DFT results

Q: What does PBE give for C$_2$SiSn in P3m1?
A: The effective mass of electrons is 0.37 m_e.

Q: What does PBEsol give for Al$_4$As$_3$Sb in R3m?
A: The effective mass of electrons is 0.09 m_e.

Q: What does PBE0@PBE give for C$_{14}$GeSn in P$\bar{4}$m2 (pressure: 8 GPa)?
A: The theoretical energy gap is 3.40 eV.

Task: estimate the PBEsol result for C$_2$NbTa in P$\bar{6}$m2.
Answer: volume per atom 11.3 Å3/atom